First-principles data

PBE0-D3(BJ)//ωB97X-D3(BJ) predicts that the oxidative addition reaction Mo(CO)₅ + HI → MoHI(CO)₅ in the gas phase (remark: the same calculation in ωB97M-V missed its lab check on activation energies; part of the path wasn't followed, so the barrier may be higher; one step's saddle wasn't found in DFT) has an enthalpy of the singlet transition state for step 2 of 2 relative to the separated reactants at 298 K of -69.9 kJ/mol.
rev-vdW-DF2 predicts that Me-amd* + SiH* formation from SiHN(C(CH₃)(NCH₃))(CH₃)* on (110)-oriented, Ru/Si-terminated RuSi in its CsCl-type phase (Me-amd: N,N'-dimethylacetamidinate) has a dTS(N-Si), breaking bond of 2.71 Å, a TS imaginary mode frequency with a frozen slab (absolute value) of 47 cm⁻¹, a q_Bader(ads) at the TS of -0.20 e and a ZPVE correction to the forward barrier height of -0.03 eV.
DFT-r2SCAN gives an In atom (bonded to 6 O; 3.92 Å from the defect) at interstitial H (charge +1; as a hydroxyl; nearest metals Zn at 2.4 Å, In at 2.7 Å, In at 2.7 Å, Zn at 2.8 Å and In at 2.9 Å) in amorphous In-Zn-O with In:Zn = 2:1 (remark: not checked against measurements; a learned potential made the glass; includes a lasting rearrangement of the glass; without the cell's charged background, about 0.2 eV higher per unit of positive charge; with the core hole its sign may differ) an initial-state In 1s core-level binding energy shift relative to the In average in the defect-free film of 0.11 eV and an initial-state In 1s core-level binding energy shift relative to the same atom in the defect-free structure of 0.05 eV.
optB88-vdW//rev-vdW-DF2 gives Co(tmeda)(C2H5)Cl adsorbed on Co(0001) (tmeda: tetramethylethylenediamine) (remark: the same calculation in rev-vdW-DF2 missed its lab check; some starts fell apart, so it may be short-lived) a formation energy referenced to solid Co and gas-phase CH₄, NH₃, HCl and H₂ of 5.08 eV.
r²SCAN ΔSCF on r²SCAN+rVV10 geometries predicts that an N atom (in C9H24HfN3; bonded to 2 C and Hf) of the adsorbed product of the step O-H* + Hf(NEtMe)4 → O-Hf(NEtMe)3* + HNEtMe on surface-hydroxylated m-ZrO₂(1̄11) (4.5 OH_br/nm²) (coverage 0.75 per nm²) (remark: not checked against measurements; the product may have lower forms) has a N 1s core-level shift relative to N bonded to 2 C and one Hf in gas-phase Hf(NEtMe)4 of -0.69 eV, an initial-state component of the N 1s XPS chemical shift relative to nitrogen bonded to 2 C and Hf in gaseous tetrakis(ethylmethylamido)hafnium of 0.13 eV and a relaxation contribution to the N 1s chemical shift, referenced to N bonded to 2 C and one Hf in the free Hf(NEtMe)4 molecule of -0.82 eV.
DFT-HSE06 gives a Si atom (bonded to 3 O at 1.61 to 1.64 Å and 1 Si at 2.41 Å; 1.2 Å from the defect's centre; 3.3 Å into the amorphous SiO2 from the interface) at an O vacancy (charge 0; 2.7 Å into the amorphous SiO2 from the interface) in a stack of SiO2 on Si0.75Ge0.25(001) strained to Si (remark: one small model of the interface; the alloy is an ordered stand-in) an IAO-derived net atomic charge q(Si) in the ground state of 1.40 e.
LAK on r²SCAN geometries predicts that an O atom (bonded to 2 In and 2 Zn; 3.22 Å from the defect) at interstitial H (charge -1; as a hydroxyl; nearest metals Zn at 2.5 Å, Zn at 2.5 Å, Zn at 2.7 Å, In at 2.9 Å and Zn at 3.1 Å) in amorphous In-Zn oxide (In:Zn = 1:2) (remark: such values missed their lab check; a learned potential made the glass; it may ionize in a larger cell; metals trap two of the electrons, and in HSE06 such forms are almost never as stable as charge +1; includes a lasting rearrangement of the glass) has a ¹⁷O quadrupole coupling C_Q (eQV_zz/h) of -2.11 MHz.
DFT-r2SCAN predicts that cleavage on the (110) plane of NiSi2 [Fm-3m] (fluorite-type structure) (remark: this method missed its lab check; leaves out plastic flow and lattice trapping) has a lowest mode-I Griffith critical stress intensity KG among all crack-front directions of 0.64 MPa m^0.5 and a mode I critical stress intensity factor from the Griffith criterion, maximized over crack-front directions of 0.73 MPa m^0.5.
r²SCAN+rVV10 gives a short-circuited Pt(001)/PbTiO₃(001)/Pt(001) capacitor with a tetragonal P4mm film (17 cation planes thick, ending in PbO, at -1% biaxial strain, fcc Pt strained to fit the film, abrupt single-domain model, planes counted from the interface that the polarization points away from) (remark: not checked against measurements) a PDOS of cation plane 13 at the Fermi level of 4.8e-05 per eV per cation, a PDOS of cation plane 14 at the Fermi level of 0.00037 per eV per cation, a PDOS of cation plane 15 at the Fermi level of 0.0014 per eV per cation, a PDOS of cation plane 16 at the Fermi level of 0.0089 per eV per cation and a PDOS of cation plane 17 at the Fermi level of 0.062 per eV per cation.
B2GP-PLYP-D3(BJ)//ωB97X-D3(BJ) predicts that gaseous B(NHMe)3 (name: tris(methylamino)borane) (remark: not checked against measurements) has an adiabatic ionization energy of 8.01 eV.
r²SCAN on r²SCAN+rVV10 geometries predicts that the reaction P-O + NH3 → P-NH2 + H-O of one molecule with one P-O bond in borophosphosilicate glass with three B and two P to 14 Si (modelled as Si28B6P4O75) (mean over 3 typical bonds) (remark: barely checked against measurements; the glass is a bond-switching model; probably about 0.2 eV too low, to judge by coupled cluster on molecules; at some sites a higher saddle may lie on the way; at some sites the H passes by way of another atom; at some sites it includes the molecule's move from another atom, where it may react more easily) has an activation energy relative to the molecule's lowest-energy state next to the bond of 2.08 eV.
DFT-r2SCAN predicts that one impact of a neutral 6.8 eV Xe atom on pristine platinum (111) surface (incident at 45° from the normal, on a line that passes 0.97 Å from Pt at the top and 1.34 Å from Pt at the top, slab at 0 K, at the moment of the greatest force on the projectile) (remark: not checked against measurements; one trajectory, not a mean) has a system potential energy measured from that of the unperturbed target and the free projectile of 2.86 eV.
rev-vdW-DF2 predicts that solid Zn2(C7H12NS2)4 (C7H12NS2 has SMILES S=C([S-])N1CCCCCC1) (molecular crystal, space group P21/c, 2 formula units per primitive cell) has an average Zn-S bond distance of 2.379 Å, a closest intermolecular S···H contact of 2.69 Å, a closest intermolecular H···H contact of 2.11 Å, a closest intermolecular C···H contact of 2.73 Å and a closest intermolecular Zn···C contact of 4.12 Å.
r²SCAN+rVV10 predicts that the reaction [C2H3O2]* + MoO2Br2 → Br* + [C2H3O2]MoO2Br* at a full inhibitor layer of acetic acid (bound by AcOH + OH* → C2H3O2* + H2O; 5.4 per nm²) on a-Al₂O₃ slab with 7.2 surface OH per nm² (1.11 nm² cell) (remark: not checked against measurements; from a constrained structure, not a true saddle; one patch of a glass that a learned potential made; the reference layer relaxed to a lower form; the slab has a lower form) has an apparent barrier (transition state vs. separated reactants) of 0.44 eV and an activation energy Ea referenced to the adsorbed state of 1.39 eV.
transition-state theory on optB88-vdW//r²SCAN+rVV10 gives the reaction Ru(chd)(CO)3 → C9H7O3Ru* + H* (by C-H scission; Ru(chd)(CO)3 = tricarbonyl(1,3-cyclohexadiene)ruthenium) at a full inhibitor layer of 3-hexyne (bound by hexyne → C6H9* + ½ H2; 3.2 per nm²), less one molecule per cell, on bare Ru(0001) (1.57 nm² cell, gas at 10 Pa) (remark: not checked against measurements; with estimated vibrations) a log10 of the forward rate constant from the adsorbed state (s⁻¹) at 250 °C of -2.3.
DFT-PBEsol predicts that titanium arsenide (TiAs) [No. 194] (r2SCAN structure) has an average Fermi velocity of 3.17 ×10⁵ m/s.
transition-state theory with Eckart tunneling on ωB97M-V//ωB97X-D3(BJ) predicts that the protolytic elimination of HBr from SiBr₄ + HCl to form SiBr₃Cl in the gas phase (remark: this method missed its lab check on rates) has a log₁₀ of the second-order rate constant (cm³ molecule⁻¹ s⁻¹) in the infinite-pressure limit at 100 °C of -36.3, a log₁₀ of the second-order rate constant (cm³ molecule⁻¹ s⁻¹) in the infinite-pressure limit at 200 °C of -31.2, a log₁₀ of the second-order rate constant (cm³ molecule⁻¹ s⁻¹) in the infinite-pressure limit at 300 °C of -27.9 and a log₁₀ of the second-order rate constant (cm³ molecule⁻¹ s⁻¹) in the infinite-pressure limit at 400 °C of -25.6.
ωB97M-V//ωB97X-D3(BJ) predicts that the gas-phase ion-pair formation e⁻ + LaBr2(NH2) → LaBr2⁺ + NH2⁻ + e⁻ (remark: not checked against measurements) has a thermochemical reaction threshold ΔE(0 K) of 9.57 eV.
ωB97M-V/SMD//B3LYP-D4 gives the aqueous cleavage of the Si-O bond of Si(OH)F2-OSiH3 (a cluster model of SiO2) by F⁻ (2 further explicit waters, etchant at 1 mol/L, associative path) (remark: this method missed its lab check) a reactant complex (RC) electronic energy relative to infinitely separated reactants of -58.8 kJ/mol, a ΔE_elec of TS1 (Si-F formation) vs. separated reactants of -54.1 kJ/mol, an electronic energy of intermediate 1 (adduct) referenced to the infinitely separated reactants of -98.2 kJ/mol, an electronic energy of transition state 2, where the silicon–oxygen bond forms, relative to infinitely separated reactants of -70.2 kJ/mol, an Eel(INT2, adduct) − Eel(separated reactants) of -74.4 kJ/mol and an electronic energy of the third transition state relative to the separated reactants (Si-O breaks and 2 H transfers) of -22.5 kJ/mol.
LAK on r²SCAN geometries gives an O atom (bonded to 1 In and 2 Ga at 1.90 to 2.06 Å) in amorphous In-Ga-O with In:Ga = 2:1 (defect-free, quenched sample 2) (remark: such values missed their lab check; a learned potential made the glass) a ¹⁷O quadrupole coupling C_Q (eQV_zz/h) of 4.47 MHz.
HSE06 on r²SCAN geometries predicts that an O atom (bonded to 4 Zn; 3.04 Å from the defect) at interstitial H (charge +1; as a hydroxyl; nearest metals Zn at 2.4 Å, Zn at 2.6 Å, Zn at 2.6 Å, Zn at 2.6 Å and Zn at 2.7 Å) in amorphous Ga-Zn oxide (Ga:Zn = 1:5) (remark: such values missed their lab check; a learned potential made the glass; the sign means little, as η is near 1) has a ¹⁷O quadrupole coupling C_Q (eQV_zz/h) of 2.11 MHz.
ωB97M-V/C-PCM//B3LYP-D4 predicts that HCl-mediated Y–O bond scission in the Y₂O₃ model cluster YF₂(H₂O)-OY(OH)₂(H₂O) in water (3 further explicit waters, etchant at 1 mol/L, its parts already together, a path on which the metal first binds the new group) (remark: this method missed its lab check; includes the metal's uptake of water; the metal may hold too few waters; forms with a further bridge, which can be much lower, were left out) has a G(reactant complex) − G(separated reactants) at 25 °C of -183.6 kJ/mol, a relative Gibbs energy of TS1 (Y-Cl formation, 25 °C, separated reactants taken as zero) of -181.2 kJ/mol, a free energy at 25 °C of the intermediate with the bond unbroken and a new non-aqua ligand on the metal centre, relative to the isolated reactants of -181.7 kJ/mol and a ΔG of the product complex vs. separated reactants (25 °C) of -111.8 kJ/mol.
DFT-r2SCAN predicts that wurtzite-type AlN with lutetium substituted on 33.3% of the cation sites ((0001) film at -1% biaxial strain, one quasi-random Al32Lu16N48 cell) (remark: the same calculation in r2SCAN+rVV10 missed its lab check) has a thickness-extensional coupling factor squared, k_t² of 11.4 %.
r²SCAN+rVV10 predicts that Gd in place of Hf paired with a vacancy of O at the 180° domain wall on (010) in polar orthorhombic (Pca21) HfO2 (with the tetragonal pattern reversed and the polar layers in register, which is locally Pbca, charge +1, defect at (0, 0, 0) and (0.25, -0.25, 0.25) of the non-polar parent's cell, 3-fold O site, one defect per 53 Å² of wall) has a minimum Gd bond length at the lowest-energy domain-wall site of 2.14 Å, a net Bader charge of Gd at its preferred position at the wall of 2.17 e, a shortest bond distance around Gd in the more stable domain of 2.14 Å and a q_Bader(Gd) in the preferred domain of 2.18 e.
RPBE//r²SCAN+rVV10 predicts that the reaction Be (adatom) + Al (top layer) → Be (top layer) + Al (adatom) (an adatom's exchange into the top layer) on clean AlN(101̄0) surface (1.23 nm² cell) (remark: not checked against measurements) has an energy of reaction of -0.78 eV.
r²SCAN+rVV10 gives one He atom in Si₂N₂O (amorphous) (at one cell's bottleneck, in a ring of 5 Si, 4 N and 1 O atoms, centred 2.1 Å from the nearest atom of the undisturbed glass, closest contact He to N 2.23 Å, at the transition state) (remark: a learned potential made the glass) a Bader effective charge of helium of -0.05 e, a greatest distance moved by any atom of the glass of 0.15 Å and a ΔE_strain of the amorphous host of 0.10 eV.
DFT-r2SCAN gives RuAl [Pm-3m] (in shear on (110) along [001], other stresses relaxed) (remark: run without spin, though a magnetic state lies lower at the highest stress) a strain along the plane normal under 1.4% shear of 0.0 %, a strain along the plane normal under 3.5% shear of 0.2 %, a strain along the plane normal under 7% shear of 0.7 %, a strain along the plane normal under 10.5% shear of 1.5 %, a strain along the plane normal under 14% shear of 2.5 % and a strain along the plane normal under 17.5% shear of 3.6 %.
DFT-HSE06 predicts that an N dangling bond (backed by two Si) with S in place of the N near the interface of nitrided SiO2 on Si(001) (2.0 Å into the amorphous SiO2 from interface 2) (remark: one site in one model) has a total spin magnetisation in charge state 0 of 0.00 Bohr magnetons, a closest-neighbor bond length of the S atom, to Si, charge state 0 of 2.099 Å and a Q(S) from IAO analysis, charge state 0 of -0.45 e.
B2GP-PLYP-D3(BJ)//ωB97X-D3(BJ) predicts that the gas-phase DEA reaction Ta(O)H + e⁻ → TaH⁻ + O (remark: not checked against measurements; a ground state's spin is unsure) has a thermochemical reaction threshold ΔE(0 K) of 7.52 eV.
CCSD(T)//ωB97X-D3(BJ) gives the gas-phase dissociative ionization e⁻ + GeH3(iBu) → GeH2(iBu)⁺ + H + 2 e⁻ (remark: not checked against measurements) a thermochemical reaction threshold ΔE(0 K) of 10.53 eV.
HISS predicts that interstitial O in amorphous In-Ga-Zn-O with an In:Ga:Zn atomic ratio of 1:3:6 (at a site where it rests at charge 0 as a peroxide ion, with O bonded to Zn at 1.96 Å, Zn at 1.98 Å, and O bonded to Zn at 2.01 Å, Zn at 2.07 Å, Fermi level at the conduction band minimum, against ½O2) (remark: a learned potential made the glass; not checked against measurements, and a related check on crystals missed; a single hole may be bound too weakly; one site in one model) has a defect formation energy E^f[X^q] for q = -1 of -0.51 eV.
HSE06 on r²SCAN geometries predicts that an O atom (bonded to 3 Ga; 2.55 Å from the defect) at an O vacancy holding one H (charge -1; as H on metal; the missing O was bonded to 3 Ga; nearest metals Ga at 1.8 Å, Ga at 1.9 Å, Ga at 2.4 Å, Ga at 3.3 Å and Ga at 3.6 Å) in a-Ga₂O₃ (remark: such values missed their lab check; a learned potential made the glass; metals trap two of the electrons, and in HSE06 such forms are almost never as stable as charge +1) has a ¹⁷O quadrupole coupling C_Q (eQV_zz/h) of 4.56 MHz.